Calculated properties

At the HSE (33% exact exchange) with PBEsol spin-orbit shift level, 10^20.15 cm⁻³ Zn-doped AlSb from growth at 900 °C and anion share 0.67 shows an acceptor ionization energy of 0.0337 eV.
At the r2SCAN meta-GGA level, Ba$_4$Pd$_{11}$Cd$_2$H$_2$ (barium palladium cadmium hydride) [R-3m, #166] shows a formation energy from the elements of -0.5 eV/atom.
According to GGA-PBEsol, a 20 µm, 4×10¹⁵ cm⁻³ doped 3C-BP drift region has a ΔE vs. binaries of 0.0 meV atom⁻¹.
According to DD-r²SCANH with spin-orbit coupling, YScO$_2$Te [Cmcm, #63] has a calculated bandgap of 1.6 eV.
According to Quantum ESPRESSO (PBE, charged gate), NC|Si3|CH3 with 12×10¹² holes per cm² has an electric-field-induced band gap shift of 1 meV, a gate bias voltage of -4.85 V and a capacitance-equivalent thickness (CET) of 1.69 nm.
At the GGA-PBEsol level, SrThSc2Si2 [P4/nmm] shows a V/N of 25 A^3/atom.
According to VASP (PBEsol with hybrid band edges), beryllium-doped BP containing 40 mol% BAs, with a dopant concentration of 10^16.8 cm⁻³, after growth in 10^−3 bar of hydrogen at 900 °C and anion share 0 followed by annealing at 575 °C (remark: an upper limit) has a log₁₀(compensating charge density/cm⁻³) of 12.
At the GGA-PBE level, Cl–Si–O–Si–F dimers shows a strain and steric energy of 0.10 eV per dimer and an ionization energy of 5.95 eV.
According to RPBE, the (010) facet of intermetallic MgRhCu$_4$ [Cmmm, #65] has an E$_{ads}$(C) from RPBE of 1.69 eV.
At the HSE06+D3 level, Al$_3$AsSe$_3$ [Cm, #8] shows a calculated minimum direct band gap of 1.92 eV, a density of 4.00 g/cm^3 and an energy relative to competing phases of 32 meV atom⁻¹.
According to r2SCAN meta-GGA, intermetallic GdHoAl$_6$ [P-6m2, #187] has a V/N of 20 A^3/atom.
At the VASP (PBE) level, a homoepitaxial Pd(100) film grown at 480 K and 0.1 ML/s shows an intralayer diffusion barrier of 0.737 eV, a log10 island density (cm^-2) of 12.23, a proportion of seed left uncovered after 1 monolayers of 24.0 % and an atoms exchanged into the seed of 0.0 %.
At the r2SCAN meta-GGA level, the (010) facet of KNb$_2$S$_4$ (potassium niobium sulfide) [Pmm2, #25] (differently terminated) shows a surface energy of 0.6 J/m2.
At the HSE06 defect energies with mass action level, 10^19.4 cm⁻³ Nb-doped MoS$_2$ from growth at 1100 °C and anion share 0.9 (remark: an upper limit) shows a log₁₀(compensating charge density/cm⁻³) of 12.
At the r2SCAN meta-GGA level, LiCu3Ge2O6 [C2/m] shows a V/N of 10 A^3/atom.
According to HSE06 hybrid DFT, LuAgTe$_2$ (lutetium silver telluride) [R-3m, #166] has a calculated bandgap of 1.5 eV.
At the GGA-PBEsol level, Sb in a dilute Ag–Sb alloy at 400 °C and −1.5 GPa (remark: positive pressure is hydrostatic tension) shows a relaxation volume of the solute of 6.74 Å^3 and a ν$_0$ of 2.10 THz.
At the r²SCAN+rVV10 level, Ra$_3$BiBO$_3$ [P6$_3$/mmc, #194] shows a magnetization M of 0.0 μ_B/atom.
At the r2SCAN meta-GGA level, the (010) surface of CaAuPb [Pmmn] shows a surface energy of 0.7 J/m2.
At the r2SCAN meta-GGA level, Rh3P2 [P-4m2] shows a formation energy from the elements of -0.8 eV/atom.
According to r²SCAN+rVV10, the (110) facet of intermetallic LuRu [Pm-3m, #221] has a surface energy of 2.1 J/m2.
At the r2SCAN meta-GGA level, Cu$_3$BrCl$_2$ [Imm2, #44] shows a V/N of 20 A^3/atom.
According to r2SCAN meta-GGA, AcAgO$_2$ (actinium silver oxide) [R-3m, #166] has a density of 7.18 g/cm^3 and an atomization energy per atom of 5.34 eV/atom.
At the r2SCAN meta-GGA level, intermetallic ScW$_2$ [Fd-3m, #227] shows a formation energy from the elements of 0.1 eV/atom.
According to r²SCAN+rVV10, the (105) facet of Cs$_2$YbI$_2$F$_2$ [I4/mmm, #139] (remark: perhaps lowered by a distortion) has a surface energy of 0.4 J/m2.
According to HSE (33% exact exchange) defect energies in mass action, a crystal of SnS with sodium doping of 10^19 per cm³, thermally annealed at 275 °C following 500 °C growth at anion share 1 under hydrogen at 10^−2.5 bar (remark: hydrogen from H2 or its compound with the anion, whichever gives it the lower chemical potential) has a log₁₀ of the valence-band hole concentration in cm⁻³ of 19.25, a log₁₀(compensating charge density/cm⁻³) of 14.06, a base-10 logarithm of the equilibrium solubility in cm⁻³ of 19.77 and a μ − μ$_{sat}$ of -0.213 eV.
At the r2SCAN meta-GGA level, LiBe4AlN4 [C2/m] shows a density of 2.98 g/cm^3, an energy relative to competing phases of 42 meV atom⁻¹ and an atomization energy per atom of 5.14 eV/atom.
According to GGA-PBE, AlReO4 [C2/m] has a density of 7.68 g/cm^3, an energy relative to competing phases of 28 meV atom⁻¹, an atomization energy per atom of 6.10 eV/atom and a Fermi-level density of states of 0.24 per eV per atom.
At the r2SCAN meta-GGA level, Si8P5S2 [C2/m] shows a density of 1.76 g/cm^3 and an atomization energy per atom of 4.23 eV/atom.
At the VASP (PBEsol with hybrid band edges) level, 10^19.5 cm⁻³ Be-doped AlSb from growth at 900 °C and anion share 1 shows a log₁₀ of the valence-band hole concentration in cm⁻³ of 19.47 and a μ − μ$_{sat}$ of -0.0570 eV.
At the GGA-PBEsol level, NiBe2 [I4/mmm] shows a formation energy from the elements of -0.3 eV/atom.
At the r2SCAN meta-GGA level, HfV2Ru5Ge2 [R-3m] shows a magnetization M of 0.0 μ_B/atom.